First-principles data

| crystal | symmetry | system | theory | result |
|---|---|---|---|---|
| K2C2 | I41/acd | - | hybrid DFT (HSE06) | computed band gap 4.52 eV |
| ZnPbSbAs | Cc, monoclinic | - | r²SCAN+rVV10 | density 6.67 g/cm³; energy above competing phases 97 meV/atom; cohesive energy 2.69 eV/atom; states at Fermi level 0.05 per eV per atom |
| SrCu2GeSe4 | Ama2, orthorhombic | (100)-oriented surface | DFT (r2SCAN) | surface energy 0.50 J/m2 |
| zinc blende AlP | - | - | the study of doping limits (r²SCAN+rVV10, against HSE06's band edges) | n-type doping limit below the conduction-band bottom -1.04 eV; p-type doping limit above the valence-band top -0.06 eV; lower doping limit -1.04 eV |